Simulation summary

* Ba$_{2}$HgSbBi(100) surface (Cmc2$_{1}$), thickness t = 9.8 Å: r2SCAN meta-GGA surface energy 0.5 J/m2
* Cs2AgFeCl6 (Fm-3m): MACE-MPA-0 (machine-learned potential) (remark: not the ground state) shear modulus (Hill average) 9.36 GPa, Young's modulus (Hill average) 24.85 GPa, elastic constant C11 34.17 GPa, elastic constant C12 18.89 GPa, elastic constant C44 10.72 GPa, Poisson's ratio (Hill average) 0.327
* Mo2Se3Te (P2/m), sheet, 2 layers: HSE12s ionization energy 5.1 eV
* InGaAl4Sb6 (Cm): r2SCAN meta-GGA calculated band gap 0.9 eV
* kesterite-type ZnCu2GeS4, In-for-Cu substitution (In_Cu) (site 1 of 2), 1 in 8: r2SCAN meta-GGA substitution energy 2.0 eV
* AcTlSe2 (R-3m), (11-20) surface, 4.5 Å film: GGA-PBEsol electron affinity 2.4 eV
* KTcO$_{3}$(001) surface (P2$_{1}$/m), thickness t = 6.5 Å: HISS calculated band gap 3.6 eV
* MgGa$_{2}$ (P6$_{3}$/mmc): mBEEF density of states within about 0.2 eV of the Fermi level 0.265 states/eV per atom
* CdSn4Te5 (I4/mmm): BEEF-vdW (remark: doubtful: it includes the strain energy of another functional's geometry) formation energy -0.3 eV/atom
* V2FeNiSn2 (I-42d), (110) surface, 4.1 Å film: GGA-PBEsol surface energy 1.9 J/m2
* ordered Sn$_{0.6}$Ge$_{0.4}$ (C2), Sn-site As (AsSn) (site 1 of 6), 1/18 substitution: r2SCAN meta-GGA substitution energy 0.2 eV
* NbRu$_{5}$(100) surface (Cmmm), thickness t = 7.6 Å: r2SCAN meta-GGA surface energy 3.1 J/m2
* CaTi$_{2}$O$_{4}$ (Cmcm), Ti-site Ni (NiTi), 1/12 substitution: GGA-PBEsol density of states within about 0.4 eV of the Fermi level 0.434 states/eV per atom, spin polarisation near the Fermi level -10.03 %, net spin moment of the cell 0.789 μB, largest spin moment on one atom 0.971 μB
* Ba2MgGa7 (P-4m2): PBEsol+D3(BJ) (remark: doubtful: it includes the strain energy of another functional's geometry) formation energy -0.5 eV/atom
* Sr$_{2}$PbSnO$_{6}$(010) surface (P2$_{1}$/c), thickness t = 11.8 Å: MACE-MPA-0+D3(BJ) (machine-learned potential) surface energy 1.3 J/m2
* Ba$_{8}$Pt$_{3}$Pd$_{2}$ (C2/m), neutral Pd vacancy (VPd), 26-atom supercell: r2SCAN+rVV10 density of states within about 0.4 eV of the Fermi level 0.537 states/eV per atom